DFT results

AlAs2Ga2InSb2 (space group Cm, no. 8) was studied in r²SCAN, where its ρ equals 5.145 g/cm^3, its mean distance to the closest neighbouring atom equals 2.542 Å, its lattice parameter a equals 15.71 Å, its unit-cell edge length b equals 4.247 Å, its lattice parameter c equals 7.351 Å and its conventional unit-cell parameter β equals 117.4 deg. Within HSE06, CaPb4Se5 (space group I4/m, no. 87) is found to have a ρ of 7.275 g/cm^3, a mean distance to the closest neighbouring atom of 3.016 Å, a lattice parameter a of 9.700 Å, a lattice parameter c of 6.131 Å and a mean Se–neighbor distance (6 nearest neighbors) of 3.067 Å. Within HSE06, CdSTe3Zn3 (space group R3m, no. 160) is found to have a ρ of 5.369 g/cm^3, a mean distance to the closest neighbouring atom of 2.528 Å, a lattice parameter a of 8.566 Å, a lattice parameter c of 10.56 Å, a mean Cd–neighbor distance (4 nearest neighbors) of 2.737 Å and a mean Zn–neighbor distance (4 nearest neighbors) of 2.599 Å. CrGa4Ti4W (space group P4/m, no. 83) was studied in r²SCAN, where its ρ equals 7.391 g/cm^3, its mean distance to the closest neighbouring atom equals 2.557 Å, its lattice parameter a equals 6.791 Å, its lattice parameter c equals 3.440 Å, its mean Cr–neighbor distance (4 nearest neighbors) equals 2.589 Å and its mean W–neighbor distance (4 nearest neighbors) equals 2.747 Å. Within r²SCAN, Bi3Cu4In4Sb (space group P-43m, no. 215) is found to have a ρ of 8.673 g/cm^3, a mean distance to the closest neighbouring atom of 2.802 Å, a lattice parameter a of 6.542 Å, a mean Sb–neighbor distance (4 nearest neighbors) of 2.740 Å and a mean Bi–neighbor distance (4 nearest neighbors) of 2.865 Å. Co3FeLa4N4Sn4 (space group I-42m, no. 121) was studied in PBEsol, where its ρ equals 7.739 g/cm^3, its mean distance to the closest neighbouring atom equals 2.291 Å, its lattice parameter a equals 5.431 Å, its lattice parameter c equals 19.19 Å, its mean Co–neighbor distance (8 nearest neighbors) equals 2.589 Å and its mean Fe–neighbor distance (8 nearest neighbors) equals 2.619 Å. Within r²SCAN, Cu3Mo4O12Y (space group Im-3, no. 204) is found to have a ρ of 6.641 g/cm^3, a mean distance to the closest neighbouring atom of 2.027 Å, a lattice parameter a of 7.535 Å and a mean Mo–neighbor distance (6 nearest neighbors) of 1.985 Å. Ba3In4P4Sr (space group I4mm, no. 107) was studied in PBEsol, where its ρ equals 4.883 g/cm^3, its mean distance to the closest neighbouring atom equals 2.691 Å, its lattice parameter a equals 6.296 Å, its lattice parameter c equals 18.58 Å, its mean Sr–neighbor distance (5 nearest neighbors) equals 3.142 Å and its mean Ba–neighbor distance (5 nearest neighbors) equals 3.157 Å. Ca8Cu3Ni (space group Pm, no. 6) was studied in r²SCAN, where its ρ equals 2.613 g/cm^3, its mean distance to the closest neighbouring atom equals 2.797 Å, its lattice parameter a equals 6.060 Å, its unit-cell edge length b equals 4.121 Å, its lattice parameter c equals 14.50 Å and its conventional unit-cell parameter β equals 90.05 deg. HfN2OZr (space group I4mm, no. 107) was studied in HSE06, where its ρ equals 6.005 g/cm^3, its mean distance to the closest neighbouring atom equals 2.019 Å, its mean Zr–neighbor distance (5 nearest neighbors) equals 2.111 Å and its mean Hf–neighbor distance (5 nearest neighbors) equals 2.094 Å. Within PBEsol, GeHf2O8Si (space group I-4m2, no. 119) is found to have a ρ of 7.300 g/cm^3, a mean distance to the closest neighbouring atom of 1.759 Å, a lattice parameter a of 6.610 Å, a lattice parameter c of 6.098 Å and a mean Si–neighbor distance (4 nearest neighbors) of 1.641 Å. La3N2O3Sc (space group Cm, no. 8) was studied in HSE06, where its ρ equals 5.626 g/cm^3, its mean distance to the closest neighbouring atom equals 2.293 Å, its lattice parameter a equals 12.08 Å, its unit-cell edge length b equals 3.543 Å, its lattice parameter c equals 8.896 Å and its conventional unit-cell parameter β equals 123.5 deg. ZrSnO4 (space group I41/a) was studied in HSE06, where its ρ equals 6.674 g/cm^3, its mean distance to the closest neighbouring atom equals 1.998 Å, its lattice parameter a equals 5.073 Å, its lattice parameter c equals 10.59 Å, its mean Zr–neighbor distance (4 nearest neighbors) equals 2.130 Å and its mean Sn–neighbor distance (4 nearest neighbors) equals 1.972 Å. Bi2In4S7Se (space group Cm, no. 8) was studied in r²SCAN, where its ρ equals 5.288 g/cm^3, its mean distance to the closest neighbouring atom equals 2.638 Å, its lattice parameter a equals 14.00 Å, its unit-cell edge length b equals 7.976 Å, its lattice parameter c equals 8.157 Å and its conventional unit-cell parameter β equals 125.5 deg. VS2 (space group R3m) was studied in r2SCAN+D3(BJ), where its ρ equals 3.667 g/cm^3, its mean distance to the closest neighbouring atom equals 2.351 Å and its mean V–neighbor distance (6 nearest neighbors) equals 2.352 Å. Within HSE06, Mg2PbSe2Sn2Te3 (space group Immm, no. 71) is found to have a ρ of 6.063 g/cm^3, a mean distance to the closest neighbouring atom of 2.904 Å, a lattice parameter a of 4.210 Å, a unit-cell edge length b of 6.244 Å, a lattice parameter c of 21.54 Å and a mean Pb–neighbor distance (6 nearest neighbors) of 3.202 Å.